Calculated properties

According to DFT-r2SCAN, RhPdZnSn (I-4m2) has an Im ε_inter at ħω = 0.5 eV of 37, an Im ε_inter at ħω = 0.75 eV of 18, an Im ε_inter at ħω = 1 eV of 12, an Im ε_inter at ħω = 1.25 eV of 9.2, an Im ε_inter at ħω = 1.5 eV of 8.4 and an Im ε_inter at ħω = 2 eV of 9.1.
At the DFT-r2SCAN level, tetragonal Ca2Ir4Ge3Si (P-4m2, tetragonal) shows an Im ε_inter at ħω = 0.5 eV of 57, an Im ε_inter at ħω = 0.75 eV of 45, an Im ε_inter at ħω = 1 eV of 37, an Im ε_inter at ħω = 1.25 eV of 29, an Im ε_inter at ħω = 1.5 eV of 25 and an Im ε_inter at ħω = 2 eV of 15.
At the DFT-r2SCAN level, monoclinic La4Pt2In5 intermetallic (P2/m, monoclinic) shows an Im ε_inter at ħω = 0.5 eV of 83, an Im ε_inter at ħω = 0.75 eV of 53, an Im ε_inter at ħω = 1 eV of 37, an Im ε_inter at ħω = 1.25 eV of 27, an Im ε_inter at ħω = 1.5 eV of 22 and an Im ε_inter at ħω = 2 eV of 14.
At the DFT-r2SCAN level, tetragonal Ca2IrPt3Si4 (calcium iridium platinum silicide) (P-4m2, tetragonal) shows an Im ε_inter at ħω = 0.5 eV of 44, an Im ε_inter at ħω = 0.75 eV of 49, an Im ε_inter at ħω = 1 eV of 39, an Im ε_inter at ħω = 1.25 eV of 35, an Im ε_inter at ħω = 1.5 eV of 26 and an Im ε_inter at ħω = 2 eV of 14.
At the DFT-r2SCAN level, ZrTi2W (P4/mmm) shows an Im ε_inter at ħω = 3 eV of 16 and an Im ε_inter at ħω = 5 eV of 13.
According to DFT-r2SCAN, trigonal CsNb6S8 (cesium niobium sulfide) (P-3, trigonal) has an Im ε_inter at ħω = 0.5 eV of 1.6, an Im ε_inter at ħω = 0.75 eV of 1.4, an Im ε_inter at ħω = 1 eV of 1.2, an Im ε_inter at ħω = 1.25 eV of 8.2, an Im ε_inter at ħω = 1.5 eV of 17 and an Im ε_inter at ħω = 2 eV of 10.
According to DFT-r2SCAN, hexagonal ScNi2In intermetallic (P63/mmc, hexagonal) has an Im ε_inter at ħω = 0.5 eV of 72, an Im ε_inter at ħω = 0.75 eV of 28, an Im ε_inter at ħω = 1 eV of 29, an Im ε_inter at ħω = 1.25 eV of 25, an Im ε_inter at ħω = 1.5 eV of 17 and an Im ε_inter at ħω = 2 eV of 10.
At the DFT-r2SCAN level, rhombohedral ScPd3Ga3 intermetallic (R-3, rhombohedral) shows an Im ε_inter at ħω = 3 eV of 15 and an Im ε_inter at ħω = 5 eV of 7.2.
At the DFT-r2SCAN level, ZnIn14Sn (P4/mmm) shows an Im ε_inter at ħω = 0.5 eV of 105, an Im ε_inter at ħω = 0.75 eV of 48, an Im ε_inter at ħω = 1 eV of 35, an Im ε_inter at ħω = 1.25 eV of 35, an Im ε_inter at ħω = 1.5 eV of 35 and an Im ε_inter at ħω = 2 eV of 14.
According to DFT-r2SCAN, YPd4CuSn2 (R-3m) has an Im ε_inter at ħω = 0.5 eV of 66, an Im ε_inter at ħω = 0.75 eV of 35, an Im ε_inter at ħω = 1 eV of 24, an Im ε_inter at ħω = 1.25 eV of 21, an Im ε_inter at ħω = 1.5 eV of 16 and an Im ε_inter at ħω = 2 eV of 8.9.
At the DFT-r2SCAN level, tetragonal LaRh2IrB (lanthanum rhodium iridium boride) (P4/mmm, tetragonal) shows an Im ε_inter at ħω = 3 eV of 15 and an Im ε_inter at ħω = 5 eV of 12.
According to DFT-r2SCAN, rhombohedral Co2Ir3 intermetallic (R-3m, rhombohedral) has an Im ε_inter at ħω = 0.5 eV of 163, an Im ε_inter at ħω = 0.75 eV of 99, an Im ε_inter at ħω = 1 eV of 84, an Im ε_inter at ħω = 1.25 eV of 63, an Im ε_inter at ħω = 1.5 eV of 52 and an Im ε_inter at ħω = 2 eV of 28.
According to DFT-r2SCAN, hexagonal YPd2 intermetallic (P6/mmm, hexagonal) has an Im ε_inter at ħω = 0.5 eV of 8.8, an Im ε_inter at ħω = 0.75 eV of 12, an Im ε_inter at ħω = 1 eV of 14, an Im ε_inter at ħω = 1.25 eV of 15, an Im ε_inter at ħω = 1.5 eV of 17 and an Im ε_inter at ħω = 2 eV of 24.
According to DFT-r2SCAN, orthorhombic Y4Pd3Al intermetallic (Pmm2, orthorhombic) has an Im ε_inter at ħω = 0.5 eV of 72, an Im ε_inter at ħω = 0.75 eV of 54, an Im ε_inter at ħω = 1 eV of 39, an Im ε_inter at ħω = 1.25 eV of 29, an Im ε_inter at ħω = 1.5 eV of 23 and an Im ε_inter at ħω = 2 eV of 14.
At the DFT-r2SCAN level, tetragonal CoNi5Zn4 intermetallic (P4/mmm, tetragonal) shows an Im ε_inter at ħω = 0.5 eV of 86, an Im ε_inter at ħω = 0.75 eV of 50, an Im ε_inter at ħω = 1 eV of 37, an Im ε_inter at ħω = 1.25 eV of 30, an Im ε_inter at ħω = 1.5 eV of 24 and an Im ε_inter at ħω = 2 eV of 16.
According to DFT-r2SCAN, Y3Pd12Al (P4/mmm) has an Im ε_inter at ħω = 0.5 eV of 69, an Im ε_inter at ħω = 0.75 eV of 26, an Im ε_inter at ħω = 1 eV of 16, an Im ε_inter at ħω = 1.25 eV of 11, an Im ε_inter at ħω = 1.5 eV of 12 and an Im ε_inter at ħω = 2 eV of 21.